r2SCAN meta-GGA predicts that monoclinic AuSrO2 (C2/m, #12) has a rms displacement at 298 K (O, a) of 0.091 Å, a rms displacement at 298 K (O, b) of 0.096 Å and a rms displacement at 298 K (O, c) of 0.104 Å.
r2SCAN meta-GGA gives Ag2Ga2GeO6 (C2/m) a static dielectric constant of 8.7.
Experiment gives BaClF (P4/nmm) a refractive index of 1.64 (tetragonal, at 589 nm). HSE06 hybrid DFT gives matlockite-type BaClF (P4/nmm) an electronic permittivity of 2.76, a refractive index of 1.66, a birefringence of 0.013, a reflectance below the gap of 0.062 and an electronic polarisability of 6.19 Å³ per formula unit.
r2SCAN meta-GGA predicts that tetragonal ordered Mg0.25Cd0.25Zn0.5O (I-42m, #121) (remark: signs depend on the cell's orientation) has an ions' part of the Pockels coefficient (r41) of 0.16 pm/V and an ions' part of the Pockels coefficient (r63) of 0.05 pm/V.